## α-cristobalite SiO<sub>2</sub>(101) surface with 4.9 single silanol groups per nm², band of the Hf-Cl stretch of Cl bonded to Hf (one mode per cell) at the reacting site after the step Hf-O-H* + HfCl4 → Hf-O-HfCl3* + HCl (earlier: HfCl4 binds at O-H and loses Cl as HCl, then H2O replaces the grafted group's Cl with OH, releasing HCl (three times)), 1.6 nm² supercell
r2SCAN+rVV10 results
remark: the product may have lower forms; less sure, as it couples to atoms that were held
share of the named motion in the band: 75 %

## amorphous In-Zn-O with In:Zn = 1:1, Zn atom (bonded to 4 O; 2.58 Å from the defect) at interstitial H (charge -1; as a hydroxyl; nearest metals In at 2.6 Å, Zn at 2.6 Å, In at 2.6 Å, In at 2.9 Å and Zn at 2.9 Å)
r²SCAN results
remark: not checked against measurements; a learned potential made the glass; metals trap two of the electrons, and in HSE06 such forms are almost never as stable as charge +1; includes a lasting rearrangement of the glass; without the cell's charged background, about 0.2 eV higher per unit of positive charge; with the core hole its sign may differ
initial-state Zn 1s binding-energy shift (relative to its element's mean in the defect-free film): 0.12 eV
initial-state Zn 1s binding-energy shift (relative to the same atom without the defect): 0.10 eV

## bare rutile TiO2(110), N atom (in NH2; bonded to 2 H, and to Ti of the surface; accepting an H bond from O) of the adsorbed product of the step NH3 → NH2* + H* (NH3 dissociates at a bond to H), coverage 0.87 per nm²
HSE06 ΔSCF on r2SCAN+rVV10 geometries results
remark: the product may have lower forms
core-level N 1s binding energy (from the vacuum level of the adsorbate-free surface, calibrated to one measured line): 403.60 eV

## Si<sub>2</sub>CN<sub>4</sub> [No. 41], Ru at the Si position
DD-RSH-CAM results
distance from the Ru atom to its nearest neighbour, N (charge +2): 1.80 Å
displacement of the Ru atom from the lattice site (charge +2): 0.13 Å
distance from the Ru atom to its nearest neighbour, N (charge +1): 1.81 Å
displacement of the Ru atom from the lattice site (charge +1): 0.16 Å
distance from the Ru atom to its nearest neighbour, N (charge 0): 1.85 Å
displacement of the Ru atom from the lattice site (charge 0): 0.22 Å

## first transition state in the aqueous cleavage of the Si-N bond of Si(NHSiH3)2(OH)-NHSiH3 (a cluster model of silicon nitride) by acetic acid, 3 further explicit waters, etchant at 1 mol/L, associative path; at this point: Si-O forms
B3LYP-D4/C-PCM results
Si-N distance (bond to the leaving group): 1.867 Å
magnitude of the imaginary frequency: 65 cm-1
Si-O distance (forming bond): 2.677 Å
angle between the forming bond and the bond to the leaving group: 177 degrees

## MgO (magnesium oxide), pair made of Na at the Mg position and N at the O position, charge -1, spin 1/2, about C4v symmetry, nucleus: Na with 5 O at 2.19 to 2.22 Å and 1 N at 2.21 Å, part of the defect, 2.21 Å from the atom with the most spin
PBEsol on HSE06 geometries results
remark: the isotropic part lacks core polarization
isotropic ²³Na hyperfine coupling a: 22.6 MHz
axial ²³Na hyperfine coupling b (A∥ = a + 2b): 10.0 MHz

## 3C-SiC(001)-2×1, otherwise covered with H, reaction NH2* → NH* + H* (decomposition of an adsorbed fragment; the group's H moves to a surface Si atom that is bonded to its site) at the two atoms of one dimer (Si-NH2 and bare Si), surface cell area 1.52 nm²
transition-state theory on r2SCAN+rVV10 results
remark: this method missed its lab check on barriers; the reference surface relaxed to a lower form
log10 of the rate constant of crossing the barrier in s⁻¹ (1100 °C): 5.3
log10 of the rate constant of crossing the barrier in s⁻¹ (1350 °C): 6.6
log10 of the rate constant of crossing the barrier in s⁻¹ (1600 °C): 7.6

## Bi at the Σ19 (331)[1-10] symmetric tilt grain boundary in fcc Cu, one solute atom per 1.11 nm²
PBEsol results
remark: the same calculation in r2SCAN missed its lab check
segregation energy from a substitutional site in bulk Cu (negative if bound) (most stable site): -0.95 eV

## transition state in the aqueous cleavage of the In-O bond of In(OH)2(H2O)-OSn(OH)3 (a cluster model of an oxide of In, Ga, Zn or Sn, such as IGZO or ITO) by OH⁻, 3 further explicit waters, etchant at 1 mol/L, hydrolysis; at this point: In-O breaks and H transfer
B3LYP-D4/C-PCM results
In-O distance (bond to the leaving group): 3.053 Å
magnitude of the imaginary frequency: 45 cm-1

## non-crystalline Ta<sub>3</sub>N<sub>5</sub>, one N2 molecule, solute at rest in its lowest-energy site in one amorphous cell, centred 2.54 Å from the nearest atom of the solute-free host, minimum solute–host separation r(N–Ta) = 2.33 Å
r2SCAN+rVV10 results
remark: a learned potential made the glass; bonds of the glass change; for the intact gas, which may also react with the glass
harmonic wavenumber of the guest with the glass held still (highest mode): 2390 cm-1
harmonic wavenumber of the guest with the glass held still (2nd highest mode): 380 cm-1
harmonic wavenumber of the guest with the glass held still (3rd highest mode): 350 cm-1
harmonic wavenumber of the guest with the glass held still (4th highest mode): 270 cm-1
harmonic wavenumber of the guest with the glass held still (5th highest mode): 250 cm-1
harmonic wavenumber of the guest with the glass held still (6th highest mode): 190 cm-1

## Ru<sub>36</sub>Al<sub>24</sub>C<sub>40</sub> (amorphous), formed by rapid cooling of the melt
r2SCAN on PBEsol geometries results
remark: some light atoms bonded to each other; not fully relaxed; a learned potential made the glass
density of states at the Fermi level: 0.31 states/(eV atom)

## isolated ruthenium adatom on the (111) surface of platinum subjected to 1.5% tensile biaxial strain
transition-state theory on PBEsol results
remark: not checked against measurements
rate per path of hopping in the easiest direction (25 °C): 1.9e+06 s⁻¹
rate per path of hopping in the easiest direction (100 °C): 3.6e+07 s⁻¹
rate per path of hopping in the easiest direction (250 °C): 1e+09 s⁻¹
rate per path of hopping in the easiest direction (400 °C): 6.4e+09 s⁻¹

## bare Pd(111), C atom (in C5MoO5; bonded to O, and to 3 Pd of the surface) of reacted Mo(CO)6 (split into C5MoO5 (on Pd) and CO (on Pd)), coverage 0.95 per nm²
PBEsol ΔSCF on r2SCAN+rVV10 geometries results
remark: its lab check passed, but had no case like this; other products may be lower
core-level C 1s binding energy (from the Fermi level, calibrated to one measured line): 285.75 eV

## ligand-exchange pathway from TiH<sub>2</sub>Br<sub>2</sub> + BH<sub>3</sub> to TiH<sub>3</sub>Br + BH<sub>2</sub>Br in the gas phase
PBE0-D3(BJ)//ωB97X-D3(BJ) results
remark: not checked against measurements
reaction enthalpy at 298 K: 117.0 kJ/mol

## polar Pca2₁ phase of Hf<sub>0.5</sub>Zr<sub>0.5</sub>O<sub>2</sub> with 12.5 cat.% Ti, Hf<sub>14</sub>Zr<sub>14</sub>Ti<sub>4</sub>O<sub>64</sub> SQS (one configuration), (001) film, in-plane strain -2% biaxial, single domain, long axis labelled 1, polarization axis labelled 3 with its sense taken from the fluorite parent
PBEsol results
remark: not checked against measurements
elastic constant C11: 429 GPa
elastic constant C22: 387 GPa
elastic constant C33: 397 GPa
elastic constant C23: 145 GPa
elastic constant C13: 129 GPa
elastic constant C12: 186 GPa

## gaseous MoCl3(OtBu), name: (tert-butoxo)trichloromolybdenum
G0W0@ωB97X-D3(BJ)//ωB97X-D3(BJ) results
remark: not checked against measurements
binding energy of occupied level 1 (counted from the highest, with levels of like energy grouped): 8.5 eV
binding energy of occupied level 2 (counted from the highest, with levels of like energy grouped): 11.1 eV
binding energy of occupied level 3 (counted from the highest, with levels of like energy grouped): 11.3 eV
binding energy of occupied level 4 (counted from the highest, with levels of like energy grouped): 11.4 eV
binding energy of occupied level 5 (counted from the highest, with levels of like energy grouped): 11.5 eV
binding energy of occupied level 6 (counted from the highest, with levels of like energy grouped): 11.9 eV

## Ta<sub>4</sub>N<sub>3</sub> (tantalum nitride) [No. 139], Sn<sub>i</sub> diffusion, vacancy-ordered B1 superstructure
optB86b-vdW on r2SCAN geometries results
remark: not checked against measurements; a lower path may be missing
migration barrier (within the (001) plane): 3.83 eV
upper bound on the migration barrier (in all three dimensions): 5.48 eV
solution energy at the highest saddle (against bulk Sn): 12.05 eV

## Cl-covered Co(0001) at a coverage of 6.3 Cl atoms/nm², starting from the clean surface, reaction Cl(g) → Cl(surface), surface unit cell of 0.63 nm²
rev-vdW-DF2//r2SCAN+rVV10 results
remark: r2SCAN+rVV10 missed its lab check
mean reaction energy (from zero up to this coverage): -3.77 eV

## dissociative electron ionisation of isolated BH<sub>2</sub>(NiPr<sub>2</sub>) (products: BH<sub>2</sub>, rearranged NiPr<sub>2</sub>⁺, 2 e⁻)
r2SCAN-D4//ωB97X-D3(BJ) results
remark: not checked against measurements
thermochemical threshold energy at 0 K: 9.97 eV

## amorphous In-Ga-Zn oxide (In:Ga:Zn = 2:3:1), Ga atom (bonded to 5 O; 3.77 Å from the defect) at an O vacancy holding two H (charge 0; as two H on metals; the missing O was bonded to 1 In, 2 Ga and 1 Zn; nearest metals Ga at 2.0 Å, Ga at 2.2 Å, In at 2.3 Å, Zn at 2.8 Å and Ga at 3.4 Å)
LAK on r2SCAN geometries results
remark: such values missed their lab check; a learned potential made the glass
quadrupole coupling C_Q of ⁷¹Ga: 10.5 MHz

## AlN [P63mc], recoiling Al atom, wurtzite structure, bonded to 4 N, 192-atom cell at 0 K, kicked about 3° off [10-10], 59° from pointing at a bonded neighbour, on a line that passes 0.5 Å from the N atom 3.6 Å ahead, one trajectory after a recoil of 97.2 eV
r2SCAN molecular dynamics results
potential energy over the perfect crystal's (at 35.63 fs): 50.13 eV
potential energy over the perfect crystal's (at 54.58 fs): 64.78 eV
potential energy over the perfect crystal's (at 82.19 fs): 66.05 eV
potential energy over the perfect crystal's (at 122.27 fs): 52.44 eV
potential energy over the perfect crystal's (at 179.98 fs): 44.08 eV
potential energy over the perfect crystal's (at 270.8 fs): 36.85 eV

## initially adsorbate-free Al(100) slab with Cl added at an areal density of 6.3 nm⁻², recoil ejection of AlCl from the surface, kick along the outward normal to the group fragment of 1 Al and 1 Cl as a whole with ligands that it shared with its neighbours, which has 7 Al-Al and 1 Cl-Al bonds to the surface and whose Al lies 5.03 Å below the highest atom, 1.27 nm² cell at 0 K
r²SCAN results
mean length of its Al-Al bonds to the surface (before the kick): 2.84 Å
length of its Cl-Al bond to the surface (before the kick): 2.22 Å
Al-Cl bond length within the group (before the kick): 2.61 Å
total Bader charge of the group (before the kick): -0.51 e
Bader charge of the kicked Al (before the kick): 0.35 e
mean Bader charge of the Al bonded to it (before the kick): 0.21 e

## ZnO (zinc oxide), pair made of the O vacancy and Li at the Zn position, charge 0, spin 1/2, about Cs symmetry, nucleus: Zn with 3 O at 1.94 to 1.95 Å, with the most spin, mean of 2 alike
r2SCAN on HSE06 geometries results
remark: this charge is never the stable one; the isotropic part lacks core polarization
isotropic ⁶⁷Zn hyperfine coupling a: 117 MHz
axial ⁶⁷Zn hyperfine coupling b (A∥ = a + 2b): 6.83 MHz

## Int-1 of uncatalysed aqueous hydrolysis of Si–O in the SiO<sub>2</sub> model cluster SiF<sub>3</sub>–OSiH<sub>3</sub>, 6 further explicit waters, in pure water, associative path; at this point: adduct
ωB97M-V/SMD//B3LYP-D4 results
Si-O Wiberg bond order (bond to the leaving group): 0.67
intrinsic atomic orbital charge on the central Si: 2.02 e
intrinsic atomic orbital charge on the leaving O: -1.01 e